[LAK ΔSCF on r2SCAN geometries] amorphous In-Ga-Zn oxide (In:Ga:Zn = 2:3:1), Ga atom (neighbours O at 1.83, 1.84 and 1.95 Å; H at 1.52 Å; nearest metal In at 3.11 Å; 1.52 Å from the defect) at an O vacancy holding two H (charge 0; as two H on metals; the missing O was bonded to 2 In and 2 Ga; nearest metals Ga at 2.2 Å, In at 2.3 Å, In at 2.4 Å, Ga at 2.5 Å and In at 3.4 Å) (remark: not checked against measurements; a learned potential made the glass): Ga 2p core-level binding energy shift relative to the Ga average in the defect-free film = -0.08 eV